PBEsol on HSE06 geometries gives N on O's site in cubic Y2O3 (space group Ia-3) (charge 0, spin 1/2, about C1 symmetry, nucleus: N with 4 Y at 2.29 to 2.42 Å, part of the defect and with the most spin) a ¹⁴N Fermi contact hyperfine constant of 12.0 MHz, an axial part b of the ¹⁴N hyperfine interaction (A∥ = a_iso + 2b) of 32.1 MHz, a quadrupolar coupling constant C_Q for nitrogen-14 of 5.88 MHz and a N↑ − N↓ in the atom's Voronoi cell of 0.776 electrons.
PBE0-D3(BJ)//ωB97X-D3(BJ) gives the gas-phase ion-pair formation e⁻ + WO(NMe2) → WO⁺ + NMe2⁻ + e⁻ (remark: not checked against measurements) a minimum energy thermochemically required for the reaction at 0 K of 11.05 eV.
ωB97M-V//ωB97X-D3(BJ) gives gaseous CoCl(AsH3) (name: (arsine)chlorocobalt) (remark: not checked against measurements; a ground state's spin is unsure; spin-contaminated) an adiabatic electron affinity of 0.47 eV.
r2SCAN+rVV10 gives monoclinic (P21/c) ZrO2 with La on 6.25% of the cation sites and Nb on 6.25% of the cation sites (clamped to the polar phase's (001) plane at -2% biaxial strain, in its own lowest orientation, one quasi-random Zr28La2Nb2O64 cell) (remark: not checked against measurements) a shortest pseudocubic lattice parameter of 4.995 Å, a second-longest pseudocubic lattice parameter of 5.187 Å and a largest pseudocubic lattice parameter of 5.456 Å.
r2SCAN-D4/SMD//B3LYP-D4 gives Ti-N bond breaking at the oxidized surface of titanium nitride (modeled by the cluster TiF3-NH2) by an aqueous F⁻ etchant (3 further explicit waters, etchant at 1 mol/L, a path on which the metal first binds the new group) (remark: this method missed its lab check; the change with temperature is unreliable; the metal has fewer neighbors than in many solids, so may react far more easily than its film; the metal may hold too few waters; ωB97M-V's barriers on metals are below measured ones) a log10(k_Eyring/s⁻¹) per bond at 80 °C with 1 mol/L etchant of 7.2.
r2SCAN meta-GGA gives interstitial H in gallium phosphide (charge +1, atom: P with 1 H at 1.42 Å and 3 Ga at 2.37 Å, 1.4 Å from the defect) a net Bader charge on P in the ground state of -0.08 e and a change in P Bader charge relative to the perfect crystal of 0.72 e.
r2SCAN meta-GGA predicts that an Y atom occupying a Be lattice site in wurtzite beryllium oxide (space group P6_3mc, #186) has an Y–O nearest-neighbour bond length for charge -2 of 2.09 Å, an off-center displacement of Y (charge state -2) of 0.41 Å, an Y–O nearest-neighbour bond length for charge -3 of 2.11 Å and an off-center displacement of Y (charge state -3) of 0.40 Å.
r2SCAN+rVV10 gives the reaction Si-C + NH3 → Si-NH2 + H-C of one molecule with one Si-C bond in a-SiCN:H with 21 at.% H (modeled as Si46N32C26H28) (at one 1.91 Å bond picked for a low product, with the attacked Si bonded to 2 N and 2 C, and the leaving C to 1 H and 3 Si at angles of 84°, 114° and 122° to the bond) (remark: the glass is a bond-switching model; this glass's gap and easiest reactions may be those of defects) a zero-point contribution to the precursor-state energy (referenced to the gas-phase molecule and pristine glass) of 0.16 eV, a transition-state ΔZPE with respect to the free molecule and the bare glass of 0.08 eV and a ZPE(products) − ZPE(free reactant molecule) − ZPE(empty glass) of 0.16 eV.